{"compound": "NbTiScB6", "space_group": "P-6m2", "method": "r²SCAN", "K0 [GPa]": 252}
{"compound": "TiZrTe", "space_group": "P4/nmm", "method": "r2SCAN+D4", "enthalpy of formation [eV/atom]": -0.63}
{"compound": "ZnLiKCl4", "space_group": "I222", "method": "r2SCANh", "magnetic moment [μB per atom]": 0.00}
{"compound": "Li5BO4", "space_group": "I4_1/amd", "method": "HSE", "theoretical smallest valence-to-conduction band separation at the same k-point [eV]": 6.41}
{"compound": "AlCoCl5", "space_group": "C2/c", "method": "r2SCAN+U", "theoretical band gap [eV]": 3.02}
{"compound": "NiKO2", "space_group": "I-42d", "method": "r²SCAN", "volume [A^3/atom]": 14.0}
{"compound": "TiIn2Br6", "space_group": "P4/mnc", "method": "r2SCAN+rVV10", "relative mass loss Δm/m0 for the first Br removal step [%]": 4.8}
{"compound": "BeCO3", "space_group": "P2_13", "method": "r²SCAN", "theoretical density [g/cm3]": 1.47, "decomposition energy (negative if stable) [meV per atom]": 146, "energy of cohesion [eV/atom]": 5.90}
{"compound": "YCoC", "space_group": "P42/mmc", "method": "GGA-PBEsol", "remark": "the magnetic order is undecided", "magnetic moment [μB per atom]": 0.12}
{"compound": "Na2FeO3", "space_group": "Cmc21", "method": "r2SCAN+U", "theoretical density [g/cm3]": 3.41}
{"compound": "MgZnC2N4", "space_group": "R-3m", "method": "HSE", "theoretical smallest valence-to-conduction band separation at the same k-point [eV]": 4.42, "theoretical density [g/cm3]": 3.25, "decomposition energy (negative if stable) [meV per atom]": 42}
{"compound": "L21 SnMnCo2", "method": "r²SCAN", "theoretical density [g/cm3]": 9.19, "energy of cohesion [eV/atom]": 4.12, "density of states at the Fermi energy [per eV per atom]": 0.385}
{"compound": "Tc7MoLi9O32", "space_group": "Amm2", "method": "HSE", "theoretical band gap [eV]": 4.06}
{"compound": "ReW2VB4", "space_group": "Pmm2", "method": "r²SCAN", "magnetic moment [μB per atom]": 0.00}
{"compound": "Mg3CdS4", "space_group": "Pmn21", "method": "HSEsol", "magnetic moment [μB per atom]": 0.00}
{"compound": "NiICl", "space_group": "R3m", "method": "r2SCAN+rVV10", "magnetic moment [μB per atom]": 0.00}
{"compound": "V3Ta2B4", "space_group": "P-6m2", "method": "r²SCAN", "theoretical density [g/cm3]": 9.81, "decomposition energy (negative if stable) [meV per atom]": 65, "energy of cohesion [eV/atom]": 6.88, "density of states at the Fermi energy [per eV per atom]": 0.28}
{"compound": "TaTlF6", "space_group": "R-3", "method": "r2SCAN+rVV10", "enthalpy of formation [eV/atom]": -3.22}
{"compound": "Ca3Tm2S5", "space_group": "R-3m", "method": "GGA-PBE", "K0 [GPa]": 73}
{"compound": "Na6O2Se", "space_group": "Fm-3m", "system": "gap: HSE06", "method": "the Bethe-Salpeter equation (on r2SCAN's bands)", "lowest singlet exciton binding energy from the Bethe–Salpeter equation [eV]": 0.307, "first bright exciton energy above S1 [meV]": 0.000, "exciton singlet–triplet splitting [meV]": 25.5}
{"compound": "beta-VTeO4", "method": "r2SCAN+U", "enthalpy of formation [eV/atom]": -1.83}
{"compound": "SbAsClF7", "space_group": "P-1", "method": "r2SCAN+D4", "magnetic moment [μB per atom]": 0.00}
{"compound": "delafossite CuYO2", "space_group": "R-3m", "method": "r²SCAN", "theoretical density [g/cm3]": 5.00, "energy of cohesion [eV/atom]": 6.02}
{"compound": "Ti2La2Ge2O11", "space_group": "Cm", "method": "r²SCAN", "theoretical band gap [eV]": 3.05}